Simulation summary

## perovskite polymorph of PbTiO₃, (001) film at +3% biaxial strain, space group Pmc21, pseudocubic axes a ≤ b, single domain at 0 K and fixed strain
r²SCAN+rVV10 with PBEsol's Born charges and ε∞ results
remark: this method missed its lab check; functionals give different space groups; the cell is polar, so this may be a frozen ferroelectric's response
lowest principal static dielectric constant: 27.4
median eigenvalue of the static permittivity tensor εs: 90.6
maximum static dielectric eigenvalue ε_max: 190

## rutile TiO₂ with 2 Ti replaced by Er and 1 oxygen vacancy in a supercell of 8 formula units, lowest arrangement found, stress-free, space group Imm2, the ideal rutile cell's axes a ≤ b, single domain at 0 K and fixed strain
LDA results
remark: the same calculation in r2SCAN+rVV10 missed its lab check; undoped rutile TiO2 comes out much too soft
lowest principal static dielectric constant: 14.4
median eigenvalue of the static permittivity tensor εs: 38.2
maximum static dielectric eigenvalue ε_max: 44.4

## perovskite-type SrTiO₃ in which barium replaces 1 of the strontium atoms in 4 formula units, (110) film at 0% biaxial strain, space group Pm, pseudocubic axes a ≤ b, single domain at 0 K and fixed strain
r²SCAN+rVV10 with PBEsol's Born charges and ε∞ results
remark: this method missed its lab check; functionals disagree over twofold along one direction; for one orientation of the dopants; the cell is polar, so this may be a frozen ferroelectric's response; omits the quantum motion that keeps real SrTiO3 non-polar
lowest principal static dielectric constant: 108
median eigenvalue of the static permittivity tensor εs: 233
maximum static dielectric eigenvalue ε_max: 260

## 4-formula-unit SrTiO₃ perovskite supercell with 1 La substituted for Sr and 1 Al for Ti, lowest arrangement found, (001) film clamped to the lattice of SrRuO3, space group P1, pseudocubic axes a ≤ b, single domain at 0 K and fixed strain
LDA results
remark: the same calculation in r2SCAN+rVV10 missed its lab check; for one orientation of the dopants; the cell is polar, so this may be a frozen ferroelectric's response; omits the quantum motion that keeps real SrTiO3 non-polar
lowest principal static dielectric constant: 51.7
median eigenvalue of the static permittivity tensor εs: 133
maximum static dielectric eigenvalue ε_max: 205

## perovskite-phase SrHfO₃ with 1 nitrogen and 1 fluorine co-substituted for oxygen in every 8 formula units, lowest arrangement found, stress-free, space group P1, pseudocubic axes a ≤ b ≤ c, single domain at 0 K and fixed strain
PBEsol results
remark: the same calculation in r2SCAN+rVV10 missed its lab check
lowest principal static dielectric constant: 26.6
median eigenvalue of the static permittivity tensor εs: 29.2
maximum static dielectric eigenvalue ε_max: 30.9

## rutile TiO2 with 5 Sn for Ti in 8 formula units, one quasi-random cell, stress-free, space group Imm2, the ideal rutile cell's axes a ≤ b, single domain at 0 K and fixed strain
r²SCAN+rVV10 with PBEsol's Born charges and ε∞ results
remark: this method missed its lab check; the cell is polar, so this may be a frozen ferroelectric's response; undoped rutile TiO2 comes out much too soft
lowest principal static dielectric constant: 24.6
median eigenvalue of the static permittivity tensor εs: 25.0
maximum static dielectric eigenvalue ε_max: 41.7

## perovskite polymorph of GdScO₃, stress-free, space group Pnma, pseudocubic axes a ≤ b ≤ c, single domain at 0 K and fixed strain
r²SCAN+rVV10 with PBEsol's Born charges and ε∞ results
lowest principal static dielectric constant: 21.4
median eigenvalue of the static permittivity tensor εs: 24.9
maximum static dielectric eigenvalue ε_max: 27.0

## perovskite-type SrTiO₃ in which zirconium replaces 6 of the titanium atoms in 8 formula units, one quasi-random cell, stress-free, space group P21, pseudocubic axes a ≤ b ≤ c, single domain at 0 K and fixed strain
PBEsol results
remark: the same calculation in r2SCAN+rVV10 missed its lab check; the cell is polar, so this may be a frozen ferroelectric's response; omits the quantum motion that keeps real SrTiO3 non-polar
lowest principal static dielectric constant: 38.4
median eigenvalue of the static permittivity tensor εs: 49.6
maximum static dielectric eigenvalue ε_max: 66.6

## perovskite polymorph of SrSnO₃, (111) film at 0% biaxial strain, space group Pnma, pseudocubic axes a ≤ b ≤ c, single domain at 0 K and fixed strain
r²SCAN+rVV10 with PBEsol's Born charges and ε∞ results
remark: not checked against measurements
lowest principal static dielectric constant: 14.7
median eigenvalue of the static permittivity tensor εs: 16.3
maximum static dielectric eigenvalue ε_max: 17.1

## TiO₂ in its rutile form, (110) film strained 25% of the way to the lattice of SnO2, space group Ima2, the ideal rutile cell's axes a ≤ b, single domain at 0 K and fixed strain
LDA results
remark: the same calculation in r2SCAN+rVV10 missed its lab check; functionals disagree on whether it's polar; the cell is polar, so this may be a frozen ferroelectric's response; its symmetry isn't settled; undoped rutile TiO2 comes out much too soft
lowest principal static dielectric constant: 142
median eigenvalue of the static permittivity tensor εs: 233
maximum static dielectric eigenvalue ε_max: 1130

## (001)-oriented SrTiO₃/SrSnO₃ perovskite superlattice, 1 and 1 cation planes in turn, stress-free, space group P1, pseudocubic axes a ≤ b, single domain at 0 K and fixed strain
PBEsol results
remark: the same calculation in r2SCAN+rVV10 missed its lab check; functionals disagree on how polar it is; the cell is polar, so this may be a frozen ferroelectric's response; its symmetry isn't settled; omits the quantum motion that keeps real SrTiO3 non-polar
lowest principal static dielectric constant: 29.7
median eigenvalue of the static permittivity tensor εs: 57.1
maximum static dielectric eigenvalue ε_max: 87.5

## rutile TiO2 with 1 Sn for Ti in 8 formula units, (001) film at 0% biaxial strain, space group C2/m, the ideal rutile cell's axes a ≤ b, single domain at 0 K and fixed strain
PBEsol results
remark: the same calculation in r2SCAN+rVV10 missed its lab check; undoped rutile TiO2 comes out much too soft
lowest principal static dielectric constant: 172
median eigenvalue of the static permittivity tensor εs: 267
maximum static dielectric eigenvalue ε_max: 406

## rutile-type TiO₂ with 2 In on the Ti sublattice and 2 Cl on the O sublattice per 8-formula-unit cell, lowest arrangement found, stress-free, space group Imma, the ideal rutile cell's axes a ≤ b, single domain at 0 K and fixed strain
LDA results
remark: the same calculation in r2SCAN+rVV10 missed its lab check; undoped rutile TiO2 comes out much too soft
lowest principal static dielectric constant: 29.7
median eigenvalue of the static permittivity tensor εs: 32.3
maximum static dielectric eigenvalue ε_max: 183

## perovskite polymorph of KTaO₃, (001) film at +2% biaxial strain, space group Amm2, pseudocubic axes a ≤ b, single domain at 0 K and fixed strain
LDA results
remark: the same calculation in r2SCAN+rVV10 missed its lab check; the cell is polar, so this may be a frozen ferroelectric's response; the soft mode is very sensitive to the pseudopotentials
lowest principal static dielectric constant: 43.0
median eigenvalue of the static permittivity tensor εs: 46.2
maximum static dielectric eigenvalue ε_max: 61.4

## rutile TiO₂ with 2 Ti replaced by Al and 1 oxygen vacancy in a supercell of 16 formula units, one quasi-random cell, stress-free, space group Cm, the ideal rutile cell's axes a ≤ b, single domain at 0 K and fixed strain
r²SCAN+rVV10 with PBEsol's Born charges and ε∞ results
remark: this method missed its lab check; the cell is polar, so this may be a frozen ferroelectric's response; undoped rutile TiO2 comes out much too soft
lowest principal static dielectric constant: 68.0
median eigenvalue of the static permittivity tensor εs: 171
maximum static dielectric eigenvalue ε_max: 236

## anatase TiO2 with 1 Be for Ti and 1 W for Ti in 8 formula units, lowest arrangement found, stress-free, space group P1, the ideal anatase cell's axes a ≤ b, single domain at 0 K and fixed strain
LDA results
remark: the same calculation in r2SCAN+rVV10 missed its lab check; the cell is polar, so this may be a frozen ferroelectric's response
lowest principal static dielectric constant: 22.9
median eigenvalue of the static permittivity tensor εs: 39.6
maximum static dielectric eigenvalue ε_max: 40.4

## perovskite polymorph of SrHfO₃, (111) film at +2% biaxial strain, space group P21/c, pseudocubic axes a ≤ b ≤ c, single domain at 0 K and fixed strain
LDA results
remark: not checked against measurements
lowest principal static dielectric constant: 27.2
median eigenvalue of the static permittivity tensor εs: 31.4
maximum static dielectric eigenvalue ε_max: 34.8

## perovskite polymorph of SrTiO₃, (111) film at +3% biaxial strain, space group Cc, pseudocubic axes a ≤ b ≤ c, single domain at 0 K and fixed strain
PBEsol results
remark: the same calculation in r2SCAN+rVV10 missed its lab check; the cell is polar, so this may be a frozen ferroelectric's response; omits the quantum motion that keeps real SrTiO3 non-polar
lowest principal static dielectric constant: 50.9
median eigenvalue of the static permittivity tensor εs: 60.8
maximum static dielectric eigenvalue ε_max: 145

## rutile TiO₂ with 1 Ti replaced by Mg and 1 oxygen vacancy in a supercell of 12 formula units, lowest arrangement found, stress-free, space group Pm, the ideal rutile cell's axes a ≤ b, single domain at 0 K and fixed strain
LDA results
remark: the same calculation in r2SCAN+rVV10 missed its lab check; the cell is polar, so this may be a frozen ferroelectric's response; undoped rutile TiO2 comes out much too soft
lowest principal static dielectric constant: 92.4
median eigenvalue of the static permittivity tensor εs: 112
maximum static dielectric eigenvalue ε_max: 259

## Be/Sb co-substituted rutile TiO₂ (1 Be and 2 Sb per 8 f.u., each replacing one Ti), lowest arrangement found, stress-free, space group P1, the ideal rutile cell's axes a ≤ b, single domain at 0 K and fixed strain
PBEsol results
remark: the same calculation in r2SCAN+rVV10 missed its lab check; the rutile cell is partly reconstructed; the cell is polar, so this may be a frozen ferroelectric's response; undoped rutile TiO2 comes out much too soft
lowest principal static dielectric constant: 25.1
median eigenvalue of the static permittivity tensor εs: 40.3
maximum static dielectric eigenvalue ε_max: 51.6

## Al/Ta co-substituted rutile TiO₂ (1 Al and 1 Ta per 8 f.u., each replacing one Ti), lowest arrangement found, (101) film clamped to the lattice of IrO2, space group P1, the ideal rutile cell's axes, single domain at 0 K and fixed strain
r²SCAN+rVV10 with PBEsol's Born charges and ε∞ results
remark: this method missed its lab check; for one orientation of the dopants; undoped rutile TiO2 comes out much too soft
lowest principal static dielectric constant: 74.7
median eigenvalue of the static permittivity tensor εs: 86.6
maximum static dielectric eigenvalue ε_max: 152

## perovskite polymorph of SrZrO₃, (001) film at +2% biaxial strain, space group Pnma, pseudocubic axes a ≤ b, single domain at 0 K and fixed strain
PBEsol results
remark: not checked against measurements
lowest principal static dielectric constant: 34.6
median eigenvalue of the static permittivity tensor εs: 46.9
maximum static dielectric eigenvalue ε_max: 61.5